Formula, System, Method, Remark, Result
formation of cyclo[C(C)CCHCHCHCH]* and CH* from cyclo[C(CCH)CCHCHCHCH]* on the Ru(10-15) facet, -, optB88-vdW//rev-vdW-DF2, not checked against measurements, reaction energy with each species adsorbed separately -0.20 eV
OH-terminated amorphous SiO2 (4.1 OH/nm²), "reaction O-H* + (O)2InMe* → (O)3In* + CH4 (later ligand exchange; following O-H* + InMe3 → O-InMe2* + CH4 and then O-H* + O-InMe2* → (O)2InMe* + CH4; the grafted In is bonded to two O of the surface), surface supercell of 1.45 nm²", rev-vdW-DF2//r²SCAN+rVV10, not checked against measurements; may be largely strain; one patch of a glass that a learned potential made, reaction energy to the separated products 0.54 eV
Langmuir–Hinshelwood step MoCl5* + Si(CH3)3* → MoCl4* + SiCl(CH3)3* on Mo(110), -, rev-vdW-DF2, this method puts whole depositions too far uphill, reaction energy with each species adsorbed separately 0.28 eV